Calculated properties

At the r2SCAN+SOC level, the Hf1 Nb11 (010) surface [Cmmm, no. 65] (13.9 Å film) shows an electronic density of states near the Fermi level (within about 0.2 eV) of 1.321 states/eV per atom.
At the r2SCAN level, the In2 Ni4 Sr1 (101) surface [I4/mcm, no. 140] (5.5 Å film) shows a workfunction of 3.3 eV.
According to rigid-ion Morse (force field), Ba5 Ca1 O6 [C2/m, no. 12] has a VRH shear modulus G of 32.42 GPa, a Young's modulus E in the Hill approximation of 82.87 GPa, a highest zone-center phonon frequency of the computed cell of 442.0 1/cm, a VRH Poisson's ratio of 0.278, a speed of sound (longitudinal, polycrystalline) of 4.245 km s⁻¹ and a shear sound speed (polycrystalline) of 2.354 km s⁻¹.
According to HSE06, arsenic at the tellurium position (As_Te) in Li1 Lu1 S1 Te1 [P3m1, no. 156] (1 in 9) has a calculated widest gap in the density of states around EF of 2.246 eV and a calculated energy gap between occupied and unoccupied states of 0.000 eV.
At the PBEsol level, neutral germanium on the titanium site (Ge_Ti) in Ge6 Ir7 Ti4 [Im-3m, no. 229] (34-atom cell) (remark: doubtful: the average over energy may be far from the value at the Fermi level itself, and can even change the other way) shows an electronic density of states near the Fermi level (within about 0.4 eV) of 0.556 states/eV per atom.
According to PBEsol, a neutral vacant silver site (Va_Ag) in Ag3 Te1 [Pm-3m, no. 221] (32-atom cell, Ag-rich) (remark: doubtful) has an E_f of 0.0 eV.
According to r2SCAN+D3(BJ)-ATM, orthorhombic YPdAl has an E_f of -0.9 eV atom⁻¹.
At the PBEsol level, a neutral Sr vacancy in Sr2RuGa3 [P63/mmc] (36-atom cell, from the pure elements) shows an E_f of 1.8 eV.
According to PBEsol, Sb substituting for Fe (site 4 of 4) in Fe13Ge3 [Pm-3m] (1 in 26) has a lattice parameter a of 5.702 Å, an avg. dopant–NN distance (8 neighbors) of 2.615 Å and an atomic volume change ΔΩ/Ω0 of 4.048 %.
According to HSE12s, the Ge3 Nb4 Ti1 (101) surface [I4/mcm, no. 140] (11.2 Å film) has a calculated bandgap energy of 0.0 eV.
According to HISS, a thin film exposing the (100) face of Cu1 O6 Rh1 Sr2 (about 10 Å thick, with C for the outermost O) (remark: doubtful) has a workfunction of 5.7 eV.
According to BLYP, the Mo1 Si1 Zr1 (100) surface [Pnma, no. 62] (10.4 Å film) (remark: doubtful: it includes the strain energy of another functional's geometry) has a surface formation energy of 2.4 J/m2.